We ran DFT (PBE) on MoFe2Al (I4/mmm) and found that its density of electronic states g(E) within roughly 0.4 eV on either side of the Fermi level is 0.669 states/eV per atom and its maximum local spin moment is 1.275 Bohr magnetons.
We ran DFT (PBE) on L10 FePd (without spin polarization) and found that its density of electronic states g(E) within roughly 0.4 eV on either side of the Fermi level is 2.166 states/eV per atom.
We ran WC on Pd2SiO4 (Fd-3m) and found that its density of electronic states g(E) within roughly 0.4 eV on either side of the Fermi level is 1.037 states/eV per atom.
When ordered Hf₀.₅Zr₀.₅N (P3m1, trigonal) (pressure: 6 GPa) is calculated with DFT (PBEsol), the density of electronic states g(E) within roughly 0.4 eV on either side of the Fermi level is 0.248 states/eV per atom.
When In3Al3N4P2 (P3m1) (at 6 GPa) is calculated with MS2, the density of electronic states g(E) within roughly 0.4 eV on either side of the Fermi level is 0.073 states/eV per atom.
When Ni₃La₇ (P6₃mc, hexagonal) (biaxially strained by +2% in the (10-10) plane, cell otherwise fixed) is calculated with WC, the density of electronic states g(E) within roughly 0.4 eV on either side of the Fermi level is 1.212 states/eV per atom.
We ran DFT (PBEsol) on CuV2S4 (Fd-3m) (remark: doubtful: the average over energy may be far from the value at the Fermi level itself, and can even change the other way) and found that its density of electronic states g(E) within roughly 0.4 eV on either side of the Fermi level is 0.820 states/eV per atom.
When Nb₈CN₇ (C2/m, monoclinic) (+1% strain along the [100] axis, no transverse cell relaxation) is calculated with optB88-vdW, the density of electronic states g(E) within roughly 0.4 eV on either side of the Fermi level is 0.287 states/eV per atom.
We ran DFT (PBEsol) on Cd3Zn3S5Se (Pmm2) (at 8 GPa) (remark: doubtful) and found that its density of electronic states g(E) within roughly 0.4 eV on either side of the Fermi level is 0.113 states/eV per atom.
We ran DFT (PBEsol) on Zr3Hf2S10 (I4/mmm) (at 1.5 GPa) and found that its density of electronic states g(E) within roughly 0.4 eV on either side of the Fermi level is 0.226 states/eV per atom.
We ran r2SCAN+rVV10 on VNb₃C₃Si (P3m1, trigonal) and found that its density of electronic states g(E) within roughly 0.4 eV on either side of the Fermi level is 0.472 states/eV per atom.
We ran DFT (PBEsol) on PdPt₈Fe₇ (Cmmm, orthorhombic) and found that its density of electronic states g(E) within roughly 0.4 eV on either side of the Fermi level is 0.834 states/eV per atom, its spin polarization near the Fermi level is -30.17 % and its maximum local spin moment is 2.960 Bohr magnetons.
We ran vdW-DF-cx on Ti₂WNbO₈ (Immm, orthorhombic) (+4.5% strain along the [100] axis, no transverse cell relaxation) and found that its density of electronic states g(E) within roughly 0.4 eV on either side of the Fermi level is 0.625 states/eV per atom, its E_strain is 25.78 meV atom⁻¹ and its uniaxial stress σ (positive in tension) is 15.42 GPa.
We ran RPBE on Co3ZnN (Pm-3m) (no spin) and found that its density of electronic states g(E) within roughly 0.4 eV on either side of the Fermi level is 1.242 states/eV per atom.
We ran r2SCAN+D3(BJ) on ReMoTa₂S₈ (Cm, monoclinic) (+1.2% biaxial strain parallel to (100)) (remark: doubtful) and found that its density of electronic states g(E) within roughly 0.4 eV on either side of the Fermi level is 0.226 states/eV per atom.
When VRuO₄ (P2₁/c, monoclinic) is calculated with DFT (LDA), the density of electronic states g(E) within roughly 0.4 eV on either side of the Fermi level is 0.840 states/eV per atom.
We ran DFT (PBEsol) on ordered Sn₀.₅Si₀.₅C₄ (P1, triclinic) and found that its density of electronic states g(E) within roughly 0.4 eV on either side of the Fermi level is 0.074 states/eV per atom.
We ran DFT (PBEsol) on V2WMoTe8 (Pmm2) (-1.5% biaxial strain in the (010) plane) (remark: doubtful) and found that its density of electronic states g(E) within roughly 0.4 eV on either side of the Fermi level is 0.552 states/eV per atom.
We ran DFT (PBE) on Co6HfZr2Si6 (C2/m) (-1.5% uniaxial strain along [100]) and found that its density of electronic states g(E) within roughly 0.4 eV on either side of the Fermi level is 0.599 states/eV per atom, its E_strain is 2.670 meV atom⁻¹ and its uniaxial stress σ (positive in tension) is -4.009 GPa.
When tetragonal Nb₅Ge₃ is calculated with LDA (VWN), the density of electronic states g(E) within roughly 0.4 eV on either side of the Fermi level is 0.454 states/eV per atom.
When MoNi₆Si₆ (P6/mmm, hexagonal) is calculated with DFT (PBE), the density of electronic states g(E) within roughly 0.4 eV on either side of the Fermi level is 0.429 states/eV per atom.
When W₃CsO₉ (P6/mmm, hexagonal) is calculated with DFT (PBE), the density of electronic states g(E) within roughly 0.4 eV on either side of the Fermi level is 0.122 states/eV per atom.
When O3-NaTiO2 (R-3m) is calculated with DFT (LDA), the density of electronic states g(E) within roughly 0.4 eV on either side of the Fermi level is 0.467 states/eV per atom.
When Pb₄CuSe₄S₄ (R3m, rhombohedral) (+2.4% biaxial strain parallel to (0001)) is calculated with PBE+D3, the density of electronic states g(E) within roughly 0.4 eV on either side of the Fermi level is 0.506 states/eV per atom.
We ran DFT (LDA) on Hf₃As₄ (I-43d, cubic) and found that its density of electronic states g(E) within roughly 0.4 eV on either side of the Fermi level is 0.215 states/eV per atom.
When AuInTe2 (P-6m2) (at 2 GPa) is calculated with DFT (PBE), the density of electronic states g(E) within roughly 0.4 eV on either side of the Fermi level is 0.455 states/eV per atom.
We ran GFN1-xTB (tight binding) on ReW₂NbS₈ (Pmm2, orthorhombic) (remark: doubtful: it relaxed to a cell whose proportions differ from the given one's by over 8%) and found that its density of electronic states g(E) within roughly 0.4 eV on either side of the Fermi level is 0.476 states/eV per atom, its Hill shear modulus is 20.70 GPa, its Hill-averaged Young's modulus is 54.72 GPa and its Poisson's ratio (Voigt–Reuss–Hill average) is 0.322.
We ran DFT (r2SCAN) on ordered W₀.₃₇₅Mo₀.₆₂₅N (P-6m2, hexagonal) (+1.5% uniaxial deformation along [0001]) and found that its density of electronic states g(E) within roughly 0.4 eV on either side of the Fermi level is 0.368 states/eV per atom, its E_strain is 4.546 meV atom⁻¹ and its uniaxial stress σ (positive in tension) is 9.669 GPa.
We ran DFT (r2SCAN) on HfNiSi2 (Pmm2) (at 20 GPa) and found that its density of electronic states g(E) within roughly 0.4 eV on either side of the Fermi level is 0.354 states/eV per atom.
We ran DFT (PBEsol) on Ta₅P₆ (P6₃/mcm, hexagonal) (+1.5% biaxial strain parallel to (10-10)) and found that its density of electronic states g(E) within roughly 0.4 eV on either side of the Fermi level is 0.417 states/eV per atom, its E_strain is 5.780 meV atom⁻¹ and its mean in-plane normal stress in the tension-positive convention is 3.779 GPa.
We ran DFT (PBEsol) on ordered CuS₀.₅Se₀.₅ (P3m1, trigonal) and found that its density of electronic states g(E) within roughly 0.4 eV on either side of the Fermi level is 0.317 states/eV per atom.
When ZrHfAl₄C₅ (R3m, rhombohedral) is calculated with AM05, the density of electronic states g(E) within roughly 0.4 eV on either side of the Fermi level is 0.165 states/eV per atom.